Calculated properties

Compound & System & Method & Remark & Highest Γ-point phonon frequency [1/cm] \\
\hline
hcp copper & +1% uniaxial strain along [11-20] & GFN1-xTB (tight binding) & without LO-TO splitting & 149 \\